Task: estimate the r²SCAN result for Ge5SSe3Te (R3m) (+1% biaxial strain in the (0001) plane).
Answer: frequency of the lowest Γ-point optical mode (negative values denote imaginary frequencies) 34.84 cm^-1

Q: What does PBEsol+DMFT give for FeTaO4 (I-4m2) (-2.4% biaxial strain in the (001) plane)?
A: The largest long-lived d-shell local moment in the paramagnetic state is 4.702 Bohr magnetons and the instantaneous d-shell moment (maximum over sites) is 4.730 Bohr magnetons.

Q: What does HSE give for Ga5P3Sb2 (R3m) (-0.8% uniaxial strain along [11-20])?
A: The calculated minimum vertical band gap is 0.380 eV, the strain energy per atom is 0.721 meV atom⁻¹ and the uniaxial tensile stress (negative in compression) is -1.181 GPa.

Task: estimate the r²SCAN result for Fe₃Sn₂Pb (P6̄m2).
Answer: density of states within about 0.2 eV of the Fermi energy 0.505 states/eV per atom, spin polarisation near the Fermi level -16.19 % and largest single-site spin moment (m_max) 2.715 Bohr magnetons